First-principles data

Task: estimate the r²SCAN+rVV10 result for the (10-1) face of C5H4N2O5Pb (P2_1/c, no. 14) (terminated by H (out of CHN) over a half layer of Pb2H2O2, CN (out of CHN) and H2O2).
Answer: vertical relaxation of surface hydrogen (negative towards the centre of the slab) 0.12 Å

Q: What does r²SCAN+rVV10 give for the (110) face of Ag3NbSe2S2 (Cmm2, no. 35) (terminated by a half layer of Ag over Se)?
A: The vertical relaxation of surface silver (negative towards the centre of the slab) is -0.20 Å.

Task: estimate the r²SCAN+U+rVV10 result for the (10-10) face of RbNiBr3 (P6_3/mmc, no. 194) (terminated by RbBr over 2 Br).
Answer: vertical relaxation of surface bromine (negative towards the centre of the slab) 0.00 Å and vertical relaxation of surface rubidium (negative towards the centre of the slab) -0.35 Å

Task: estimate the r²SCAN result for the (110) face of Pd3Ga7 (Im-3m, no. 229) (terminated by a half layer of Ga over Pd).
Answer: vertical relaxation of surface gallium (negative towards the centre of the slab) -0.35 Å

Q: What does r²SCAN+rVV10 give for the (20-1) face of Sn3Se4 (C2/m, no. 12) (terminated by Se over Sn)?
A: The vertical relaxation of surface selenium (negative towards the centre of the slab) is -0.05 Å.

Task: estimate the r²SCAN result for the (110) surface of Mg6Ir (Cmcm) (ending in Mg over 2 Mg).
Answer: vertical relaxation of surface magnesium (negative towards the centre of the slab) -0.28 Å

Task: estimate the r²SCAN result for the (010) face of BaP10 (Cmc2_1, no. 36) (terminated by BaP over 2 P).
Answer: vertical relaxation of surface phosphorus (negative towards the centre of the slab) 0.00 Å and vertical relaxation of surface barium (negative towards the centre of the slab) -0.33 Å

Task: estimate the r²SCAN+rVV10 result for the (001) surface of Cu(IO3)2 (P21/m) (ending in 2 O over I).
Answer: vertical relaxation of surface oxygen (negative towards the centre of the slab) 0.00 Å

Q: What does r²SCAN give for the (110) face of VMnFeSi (F-43m, no. 216) (terminated by VMnFeSi over VMnFeSi)?
A: The vertical relaxation of surface manganese (negative towards the centre of the slab) is -0.05 Å, the vertical relaxation of surface iron (negative towards the centre of the slab) is -0.09 Å, the vertical relaxation of surface vanadium (negative towards the centre of the slab) is -0.02 Å and the vertical relaxation of surface silicon (negative towards the centre of the slab) is 0.04 Å.

Q: What does r²SCAN+rVV10 give for the (111) face of BaSr3S4 (P4/mmm, no. 123) (terminated by a half layer of BaS over SrS)?
A: The vertical relaxation of surface barium (negative towards the centre of the slab) is 0.19 Å and the vertical relaxation of surface sulfur (negative towards the centre of the slab) is 0.13 Å.

Q: What does r²SCAN give for the (0001) face of WFeP8 (P-31c, no. 163) (terminated by a half layer of Fe over P)?
A: The vertical relaxation of surface iron (negative towards the centre of the slab) is -0.16 Å.

Q: What does r²SCAN give for the (10-10) face of Sr3Al3Ge2SbO14 (P321, no. 150) (terminated by O over Sr)?
A: The vertical relaxation of surface oxygen (negative towards the centre of the slab) is -0.10 Å.

Task: estimate the r²SCAN result for the (100) face of CaZnO2 (Pna2_1, no. 33) (terminated by CaO over Zn).
Answer: vertical relaxation of surface oxygen (negative towards the centre of the slab) -0.07 Å and vertical relaxation of surface calcium (negative towards the centre of the slab) 0.07 Å

Q: What does r²SCAN+rVV10 give for the (001) face of C2H10CdCl4N2 (P2_1/c, no. 14) (terminated by HCl over H)?
A: The vertical relaxation of surface chlorine (negative towards the centre of the slab) is 0.00 Å and the vertical relaxation of surface hydrogen (negative towards the centre of the slab) is -0.02 Å.

Q: What does r²SCAN give for the (103) face of TbPd2Si2 (I4/mmm, no. 139) (terminated by Pd over Si)?
A: The vertical relaxation of surface palladium (negative towards the centre of the slab) is -0.27 Å.

Q: What does r²SCAN give for the (100) surface of SrMg4Au (Pmma) (ending in half a plane of Mg over Mg and SrMgAu)?
A: The vertical relaxation of surface magnesium (negative towards the centre of the slab) is -0.13 Å.